First-principles data

1. SnSe2, neutral Se-on-Sn antisite in a sheet, 36-atom cell: LDA electron affinity 5.6 eV
2. orthorhombic TlInPb<sub>2</sub>I<sub>6</sub> (Amm2): AM05 enthalpy of formation -0.7 eV atom⁻¹